According to DFT-LDA, CsIF6 (R-3) (+1% biaxial strain in the (10-10) plane) has a strain energy per atom of 0.522 meV atom⁻¹ and a mean in-plane normal stress in the tension-positive convention of 0.504 GPa.
According to MACE-MPA-0 (machine-learned potential), hexagonal SnHf4C2Se (P-6m2, #187) has a bulk modulus K of 165 GPa.
At the PET-OMat-S (machine-learned potential) level, Ta4Ga2CN (P-3m1) shows a volume per atom of 14 Å^3/atom.
According to r2SCAN meta-GGA, orthorhombic ordered Hf0.5Ti0.5CoW (Imm2, #44) has a volume per atom of 15 Å^3/atom.
At the PBEsol+DMFT level, NbZnPt2 (P4/mmm) shows a calculated E_g of 0.0 eV.
According to SCAN+rVV10, orthorhombic scandium(III) selenide (Immm, #71) (ε_[010] = -0.5%, uniaxial) has a calculated minimum direct energy gap of 1.575 eV. When unstrained Sc2Se3 (Fddd) is measured, the band gap is 2.13 eV.
At the MACE-MPA-0 (machine-learned potential) level, KAl2NbO6 (R3) shows a bulk modulus K of 118 GPa.
At the HSE12s level, BaSrBi2O2Te3 (Cm) (on the lattice of BaSrBi2O2Se3) shows a calculated E_g of 1.1 eV.
According to GGA-PBEsol, tetragonal ordered Sc0.5Al0.5N (P4/mmm, #123) (P = 2 GPa) has a calculated E_g of 0.6 eV.
According to GAM, tetragonal ordered AlP0.25As0.5Sb0.25 (P-42m, #111) has a transverse wave speed c_T in a polycrystalline solid of 3.423 km s⁻¹ and a θ_D from the mean sound velocity of 388.0 K.
At the SG4 level, cubic BiSr3Br3 (Pm-3m, #221) shows a formation energy of -1.7 eV/atom.
At the GGA-PBEsol level, AgIn5Se8 (P-42m) shows a formation energy of -0.5 eV/atom.
According to HSE06 hybrid DFT, orthorhombic ordered BaSe0.8Te0.2 (Immm, #71) (remark: without LO-TO splitting) has a highest optical phonon frequency at Γ of 149 cm-1.
According to r2SCAN meta-GGA, AgCuHgGeS4 (I-4) (remark: doubtful) has a lattice thermal conductivity at room temperature, averaged over x, y and z of 0.989 W/mK, a c-axis phonon thermal conductivity κ_ph at room temperature of 0.733 W/mK and a mean κ_lat of the monoisotopic crystal at room temperature of 0.992 W/mK.
According to HSE06 hybrid DFT, CsCl-type iron monoaluminide has a net magnetization of 0.4 μ_B/atom.
According to r2SCAN-L, hexagonal AlPtTi (P6_3/mmc, #194) (ε_[11-20] = +1.2%, uniaxial) has an average DOS within approximately ±0.2 eV of the Fermi level of 0.667 states/eV per atom.